Crystal & Space group & Method & Result & lab value \\
\hline
K4S3Cl2 & Pmn2_1 & r2SCAN+rVV10 & density 2.12 g/cm³; energy above competing phases 58 meV/atom; cohesive energy 3.23 eV/atom & - \\
cubic perovskite silver niobium oxide & - & r2SCAN & density-of-states mass of the electrons 1.80 mₑ; electron mass in the lightest direction 0.44 mₑ; electron mass in the heaviest direction 0.44 mₑ; electrons' distance to the next band at their edge 2.59 eV; density-of-states mass of the holes 4.00 mₑ; hole mass in the lightest direction 1.85 mₑ & - \\
HgInF4 & P-1 & HSE06 & computed band gap 3.84 eV & - \\
WMoTe2 & P-6 & r2SCAN+rVV10, from the Fermi surface & mean plasma frequency 0.97 eV & - \\
gallium(II) selenide & C2/m & r2SCAN+rVV10 & hole mass in the heaviest direction 1.22 mₑ; holes' distance to the next band at their edge 0.44 eV; electrons' least distance to the next band, among the states near their edge 0.43 eV; holes' least distance to the next band, among the states near their edge 0.27 eV; mean hole mass within the layers 1.13 mₑ & GaSe (phase not stated): hole mass = 0.5 m_e (density-of-states, approximate value, p-type, Hall constant) \\
LaTeCl & Pnma & DD-r2SCANH with spin-orbit coupling & excess of the least direct gap over the band gap by DD-r2SCANH 0.00 eV & - \\
SnSiP & P-3m1 & r2SCAN, from the Fermi surface & mean plasma frequency 4.68 eV & - \\
K2NaInP2 & Ibam & HSE06 & computed band gap 1.90 eV & - \\
Na7(HPO4)2(PO4) & Pc & r2SCAN & density 2.42 g/cm³; energy above competing phases 40 meV/atom; cohesive energy 4.55 eV/atom & - \\
WNiB2 & P2_1/m & r2SCAN & density 11.61 g/cm³; energy above competing phases 111 meV/atom; states at Fermi level 0.28 per eV per atom & - \\
NaSbBr2F2 & Cmm2 & r2SCAN & electronic permittivity by r2SCAN 3.26 & - \\
Tl2PbMo2O8 & R-3m & r2SCAN+rVV10 & net moment 0.00 μB/atom & - \\